crystal; system; functional; remark; ¹⁷O QCC (C_Q) [MHz]
low-density a-InGaZnO4 model with ρ = 5.24 g·cm⁻³; "O atom (bonded to 1 In, 1 Ga and 1 Zn; 3.02 Å from the defect) at an O vacancy holding one H (charge -1; as H on metal; the missing O was bonded to 1 Ga and 2 Zn; nearest metals Zn at 1.6 Å, Ga at 1.7 Å, Zn at 2.1 Å, Zn at 2.8 Å and Zn at 3.7 Å)"; HSE06 on r2SCAN geometries; "such values missed their lab check; a learned potential made the glass; it may ionize in a larger cell; metals trap two of the electrons, and in HSE06 such forms are almost never as stable as charge +1"; 5.52